r²SCAN predicts that monoclinic LiAs3O8 in C2/m, No. 12 (+3% biaxial strain in the (001) plane, other dimensions held) (remark: doubtful: two programs disagree under PBEsol) has a strain-induced change in total energy of 16.18 meV/atom.
r²SCAN predicts that Cd6S2Se3Te in Cm (-0.8% biaxial strain in the (001) plane) has a strain-induced change in total energy of 0.685 meV/atom and an average in-plane normal stress (+ tensile, − compressive) of -0.481 GPa.